Within RPBE//r2SCAN+rVV10, the reaction AlCl3(g) → AlCl2* + Cl* (dissociative adsorption) at two neighbouring top atoms (bare C and bare C) on otherwise H-covered 4H-SiC(000-1) (0.98 nm² cell) (remark: not checked against measurements) is found to have an energy of adsorption before reaction, with negative values for bound states of -2.03 eV.
Within RPBE//r2SCAN+rVV10, the ligand transfer F* + AlCl(CH3)2 → CH3* + AlFCl(CH3), which hands CH3 to a top Si atom (originally bonded to 3 O and 1 F) on amorphous SiO2 with 4.1×10¹⁴ F atoms/cm² (cell area 1.45 nm²) (remark: not checked against measurements; one patch of a glass that a learned potential made) is found to have an energy of adsorption before the reaction step (negative if bound) of 0.14 eV, an E_rxn, isolated reactants to isolated products of -0.55 eV, an energy of reaction from the isolated reactants to the adsorbed products, without desorption of -0.32 eV and a ΔE_des of the gaseous product of -0.23 eV.
The reaction PH3(g) + H* → PH2* + H2(g) (exchange with a surface group; the two bonds swap partners) at a surface Si atom at a step's edge on H-covered Si(001)-2×1 with unrebonded SB steps (4.73 nm² cell) was studied in rev-vdW-DF2//r2SCAN+rVV10 (remark: not checked against measurements), where its energy of adsorption before reaction, with negative values for bound states equals -0.22 eV, its energy of reaction between isolated reactants and isolated products equals -0.12 eV, its energy of reaction from isolated reactants to adsorbed products, before any product desorbs equals -0.15 eV and its energy of desorption of the gaseous product equals 0.03 eV.
The ligand transfer F* + GeCl4 → Cl* + GeFCl3, which hands Cl to a top Hf atom (originally bonded to 5 F and 3 O) on F-covered monoclinic HfO2(-111), 18.3 F atoms/nm² (cell area 1.31 nm²) was studied in rev-vdW-DF2//r2SCAN+rVV10 (remark: not checked against measurements; the starting site has a lower form; the surface is metastable, as it has a lower form), where its energy of adsorption before the reaction step (negative if bound) equals -0.36 eV, its energy of reaction from the isolated reactants to the adsorbed products, without desorption equals 0.44 eV and its overall reaction energy for the lowest-energy surface structure found, separated reactants to separated products equals 0.53 eV.
The reaction NH3(g) + CH3* → NH2* + CH4(g) (exchange with a surface group; the molecule's H atom bonds to the surface group's C atom, and the rest of the molecule stays on the surface) at a surface Ga atom on H/GaN(0001) (adsorbed H outside the reacting site, 1 Al atom in the nearest like top-layer site not bonded to it) (75% H coverage of the top-layer atoms, H bonded to a neighbouring Ga, lateral cell area 1.05 nm²) was studied in rev-vdW-DF2//r2SCAN+rVV10 (remark: not checked against measurements), where its energy of adsorption before reaction, with negative values for bound states equals -1.79 eV, its energy of reaction between isolated reactants and isolated products equals -0.78 eV and its energy of reaction from isolated reactants to adsorbed products, before any product desorbs equals -0.54 eV.
Within rev-vdW-DF2//r2SCAN+rVV10, the reaction AlCl3(g) + NH2* → NH(AlCl2)* + HCl(g) (exchange with a surface group; the two bonds swap partners) at a surface Ga atom on (0001) surface of GaN, hydrogen-terminated away from the reaction site (75% H coverage of the top-layer atoms, H bonded to a neighbouring Ga, lateral cell area 1.05 nm²) (remark: not checked against measurements; the surface rearranged as it relaxed) is found to have an energy of adsorption before reaction, with negative values for bound states of -2.43 eV, an energy of reaction between isolated reactants and isolated products of -0.30 eV, an energy of reaction from isolated reactants to adsorbed products, before any product desorbs of -0.52 eV and an energy of desorption of the gaseous product of 0.22 eV.
Within ωB97M-V//r2SCAN+rVV10, the etch step *Zr + *OH + HI(g) → *Zr-I + H2O(g) (HI turning OH into H2O) on hydroxylated monoclinic ZrO2(-111), with 4.5 bridging OH per nm² (1.33 nm² cell) (remark: not checked against measurements) is found to have an energy of adsorption before the reaction step (negative if bound) of -0.51 eV, an E_rxn, isolated reactants to isolated products of -0.80 eV, an energy of reaction from the isolated reactants to the adsorbed products, without desorption of -1.63 eV and a ΔE_des of the gaseous product of 0.83 eV.
The ligand transfer O* + BF3 → O-BF2* + F*, which hands F to a top Zn atom (originally bonded to 3 O) on bare (10-10) face of hexagonal wurtzite ZnO (cell area 1.34 nm²) was studied in ωB97M-V//r2SCAN+rVV10 (remark: not checked against measurements), where its energy of adsorption before the reaction step (negative if bound) equals -1.96 eV and its ΔE_rxn (separated reactants → product) equals -1.58 eV.